LiRuO3 (space group Pnma) was studied in PBEsol (remark: without LO-TO splitting), where its highest Γ-point phonon frequency equals 686 1/cm. Ba8Sr6Ir (space group R-3) was studied in PBEsol (remark: without LO-TO splitting), where its highest Γ-point phonon frequency equals 115 1/cm. MnFeAl2 (space group Cmcm) was studied in PBEsol (remark: without LO-TO splitting), where its highest Γ-point phonon frequency equals 397 1/cm. Within PET-OMat-S+D3(BJ) (machine-learned potential), In4P2AsSb (space group P3m1) (remark: without LO-TO splitting) is found to have a highest Γ-point phonon frequency of 306 1/cm. Within PBEsol, SrAuZnSi2 (space group I-4m2) (remark: without LO-TO splitting) is found to have a highest Γ-point phonon frequency of 407 1/cm. Within EAM (force field), ZrAu2Al (space group P63/mmc) (remark: without LO-TO splitting) is found to have a highest Γ-point phonon frequency of 230 1/cm. Ag8Cu (space group P-1) was studied in EAM (force field) (remark: without LO-TO splitting), where its highest Γ-point phonon frequency equals 165 1/cm. Within PET-MAD-S 1.6 (machine-learned potential), MgLa3Al2 (space group P4/mmm) (remark: without LO-TO splitting) is found to have a highest Γ-point phonon frequency of 186 1/cm. BaAgZn2 (space group R3m) was studied in PBEsol (remark: without LO-TO splitting), where its highest Γ-point phonon frequency equals 181 1/cm. Within PET-MAD-S 1.6 (machine-learned potential), Rb2PdSSe (space group Cmc21) (remark: without LO-TO splitting) is found to have a highest Γ-point phonon frequency of 311 1/cm. Ta2NbRu2Cu (space group P4mm) was studied in PBEsol (remark: without LO-TO splitting), where its highest Γ-point phonon frequency equals 214 1/cm. Within PET-OMat-S (machine-learned potential), ZrTiGe (space group I4/mmm) (remark: without LO-TO splitting) is found to have a highest Γ-point phonon frequency of 300 1/cm. BaAg5Zn2 (space group Immm) was studied in PBEsol (remark: without LO-TO splitting), where its highest Γ-point phonon frequency equals 203 1/cm. Within PBEsol, Ba2Bi2S5 (space group C2/m) (remark: without LO-TO splitting) is found to have a highest Γ-point phonon frequency of 263 1/cm. Within SevenNet-l3i5 (machine-learned potential), SrV3O8 (space group C2/m) (remark: without LO-TO splitting) is found to have a highest Γ-point phonon frequency of 930 1/cm. ScTi2Ru3 (space group P4/mmm) was studied in PET-MAD-S 1.6 (machine-learned potential) (remark: without LO-TO splitting), where its highest Γ-point phonon frequency equals 357 1/cm. eta-Ti3N2 (space group R-3m) was studied in PBEsol (remark: without LO-TO splitting), where its highest Γ-point phonon frequency equals 562 1/cm. Within PBEsol, Au3Ga2Al (space group Pmmn) (remark: without LO-TO splitting) is found to have a highest Γ-point phonon frequency of 301 1/cm. Pd4AuCu (space group P4/mmm) was studied in PET-OMat-S (machine-learned potential) (remark: without LO-TO splitting), where its highest Γ-point phonon frequency equals 217 1/cm. Within EAM (force field), NiAu4Cu5 (space group P4/mmm) (remark: without LO-TO splitting) is found to have a highest Γ-point phonon frequency of 235 1/cm. Ba2Ag3Se2S2 (space group I4/mmm) was studied in r2SCAN (remark: without LO-TO splitting), where its highest Γ-point phonon frequency equals 366 1/cm. YCu2Zn (space group Pnma) was studied in MACE-MPA-0 (machine-learned potential) (remark: without LO-TO splitting), where its highest Γ-point phonon frequency equals 187 1/cm. Ti2RhC (space group R-3m) was studied in PBEsol (remark: without LO-TO splitting), where its highest Γ-point phonon frequency equals 635 1/cm. V3Mo3Sb2 (space group R32) was studied in PBEsol (remark: without LO-TO splitting), where its highest Γ-point phonon frequency equals 268 1/cm. Rb4KF5 (space group I4/mmm) was studied in SevenNet-l3i5+D3(BJ) (machine-learned potential) (remark: without LO-TO splitting), where its highest Γ-point phonon frequency equals 253 1/cm. Within PET-OMat-S (machine-learned potential), Hf5Bi4 (space group I4/m) (remark: without LO-TO splitting) is found to have a highest Γ-point phonon frequency of 146 1/cm. Within PBEsol, IrPtGe4 (space group I41/amd) (remark: without LO-TO splitting) is found to have a highest Γ-point phonon frequency of 227 1/cm. Ag2TeS (space group Cmc21) was studied in PET-MAD-S 1.6 (machine-learned potential) (remark: without LO-TO splitting), where its highest Γ-point phonon frequency equals 262 1/cm. Within rigid-ion Morse (force field), GdCuO2 (space group R-3m) (remark: doubtful: it relaxed to a cell whose proportions differ from the given one's by over 8%; without LO-TO splitting) is found to have a highest Γ-point phonon frequency of 718 1/cm. Within PBEsol, BaCu2GaS4 (space group I-42m) (remark: without LO-TO splitting) is found to have a highest Γ-point phonon frequency of 365 1/cm. Co3Pt3Ni2 (space group Immm) was studied in EAM (force field) (remark: without LO-TO splitting), where its highest Γ-point phonon frequency equals 266 1/cm. TiVC (space group R3m) was studied in PET-OMAD-S (machine-learned potential) (remark: without LO-TO splitting), where its highest Γ-point phonon frequency equals 701 1/cm.